With B3LYP-D4/C-PCM with no outer waters, we obtain for [Fe(NH₃)₄(H₂O)₂]³⁺ in aqueous solution (octahedral, sextet) a bond length from Fe to ammonia of 2.131 Å and a bond length from Fe to water of 2.084 Å. Calculations on [Fe(NH₃)₃(H₂O)₃]³⁺ in aqueous solution (octahedral, sextet) with B3LYP-D4/C-PCM with no outer waters yield a bond length from Fe to ammonia of 2.105 Å and a bond length from Fe to water of 2.091 Å.